Ag5Sn (space group C2); r²SCAN; mean Bader charge on silver atoms: -0.06 e; mean Bader charge on tin atoms: 0.31 e
calcium gallium telluride (CaGa₂Te₄) (space group #97); r2SCAN+rVV10; mean Bader charge on calcium atoms: 1.52 e; mean Bader charge on gallium atoms: 0.69 e; mean Bader charge on tellurium atoms: -0.72 e
potassium thallium tantalum sulfide (KTl₂TaS₄) (space group #31); r2SCAN+rVV10; mean Bader charge on potassium atoms: 0.84 e; mean Bader charge on thallium atoms: 0.61 e; mean Bader charge on tantalum atoms: 2.07 e; mean Bader charge on sulfur atoms: -1.03 e
intermetallic Tm₂Ni₂Sn (space group #127); r²SCAN; mean Bader charge on thulium atoms: 1.48 e; mean Bader charge on nickel atoms: -1.07 e; mean Bader charge on tin atoms: -0.82 e
manganese chromium tantalum oxide (MnCr₂TaO₈) (space group #65); r2SCAN+U; mean Bader charge on manganese atoms: 2.03 e; mean Bader charge on chromium atoms: 2.02 e; mean Bader charge on tantalum atoms: 3.06 e; mean Bader charge on oxygen atoms: -1.14 e
francium calcium bismuth chloride (FrCaBiCl₆) (space group #149); r2SCAN+rVV10; mean Bader charge on francium atoms: 0.91 e; mean Bader charge on calcium atoms: 1.60 e; mean Bader charge on bismuth atoms: 1.77 e; mean Bader charge on chlorine atoms: -0.71 e
intermetallic Co₄Ni₁₅Zn (space group #123); r²SCAN; mean Bader charge on cobalt atoms: 0.22 e; mean Bader charge on nickel atoms: -0.08 e; mean Bader charge on zinc atoms: 0.30 e
La3Ag2In (space group P4/mmm); r²SCAN; mean Bader charge on lanthanum atoms: 1.27 e; mean Bader charge on silver atoms: -1.29 e; mean Bader charge on indium atoms: -1.23 e
Zr10MnSb5 (space group I422); r²SCAN; mean Bader charge on zirconium atoms: 0.96 e; mean Bader charge on manganese atoms: -1.02 e; mean Bader charge on antimony atoms: -1.72 e
sodium magnesium chromium hydride (Na₂MgCrH₆) (space group #123); r²SCAN; mean Bader charge on sodium atoms: 0.87 e; mean Bader charge on magnesium atoms: 1.65 e; mean Bader charge on chromium atoms: 1.01 e; mean Bader charge on hydrogen atoms: -0.73 e
Sb(TeO3)Cl (space group Pnma); r2SCAN+rVV10; mean Bader charge on antimony atoms: 2.00 e; mean Bader charge on tellurium atoms: 2.42 e; mean Bader charge on chlorine atoms: -0.72 e; mean Bader charge on oxygen atoms: -1.23 e
Y3Ni2Zn (space group P4/mmm); r²SCAN; mean Bader charge on yttrium atoms: 1.49 e; mean Bader charge on nickel atoms: -1.59 e; mean Bader charge on zinc atoms: -1.27 e
BiSn2Te4 (space group Fdd2); r2SCAN+rVV10; mean Bader charge on bismuth atoms: 0.78 e; mean Bader charge on tin atoms: 0.74 e; mean Bader charge on tellurium atoms: -0.56 e
copper zinc rhodium fluoride (CuZnRhF₆) (space group #102); r²SCAN; mean Bader charge on copper atoms: 1.06 e; mean Bader charge on zinc atoms: 1.53 e; mean Bader charge on rhodium atoms: 1.55 e; mean Bader charge on fluorine atoms: -0.69 e
ScPdAl4 (space group Cmcm); r²SCAN; mean Bader charge on scandium atoms: 1.48 e; mean Bader charge on palladium atoms: -3.72 e; mean Bader charge on aluminum atoms: 0.56 e
potassium sodium plutonium oxide (K₄NaPu₃O₁₂) (space group #12); r2SCAN+U; mean Bader charge on potassium atoms: 0.87 e; mean Bader charge on sodium atoms: 0.90 e; mean Bader charge on plutonium atoms: 2.71 e; mean Bader charge on oxygen atoms: -1.04 e
Li₂GdIO₆ (space group #148); r²SCAN; mean Bader charge on lithium atoms: 0.90 e; mean Bader charge on gadolinium atoms: 2.27 e; mean Bader charge on iodine atoms: 3.71 e; mean Bader charge on oxygen atoms: -1.30 e
Ce₂Co₄GeP₃ (space group #115); r²SCAN; mean Bader charge on cerium atoms: 1.52 e; mean Bader charge on cobalt atoms: -0.13 e; mean Bader charge on germanium atoms: -0.04 e; mean Bader charge on phosphorus atoms: -0.83 e
Y5Ru2Sb (space group I4/mcm); r²SCAN; mean Bader charge on yttrium atoms: 1.37 e; mean Bader charge on ruthenium atoms: -2.38 e; mean Bader charge on antimony atoms: -2.09 e
silver copper titanium telluride (AgCuTiTe₃) (space group #12); r2SCAN+rVV10; mean Bader charge on silver atoms: 0.03 e; mean Bader charge on copper atoms: 0.14 e; mean Bader charge on titanium atoms: 1.49 e; mean Bader charge on tellurium atoms: -0.55 e
intermetallic NiPd₆Zn (space group #123); r²SCAN; mean Bader charge on nickel atoms: 0.39 e; mean Bader charge on palladium atoms: -0.16 e; mean Bader charge on zinc atoms: 0.57 e
GdMnGe₂O₇ (space group #67); r2SCAN+U; mean Bader charge on gadolinium atoms: 2.24 e; mean Bader charge on manganese atoms: 1.87 e; mean Bader charge on germanium atoms: 2.48 e; mean Bader charge on oxygen atoms: -1.30 e
PdCu2Au3In3 (space group P-62m); r²SCAN; mean Bader charge on palladium atoms: -0.58 e; mean Bader charge on copper atoms: 0.13 e; mean Bader charge on gold atoms: -0.58 e; mean Bader charge on indium atoms: 0.69 e
intermetallic Mg₆PtAg₃ (space group #11); r²SCAN; mean Bader charge on magnesium atoms: 1.50 e; mean Bader charge on platinum atoms: -3.40 e; mean Bader charge on silver atoms: -1.88 e